DFT results

calcium amidoborane in No. 5 / r2SCAN+rVV10 / mean net atomic charge of Ca from Bader analysis 1.59 e / mean net atomic charge of B from Bader analysis 1.95 e / mean net atomic charge of N from Bader analysis -1.50 e / mean net atomic charge of H from Bader analysis -0.25 e
In2SiF6 in No. 186 / DFT (r2SCAN) / ΔEf -2.74 eV atom⁻¹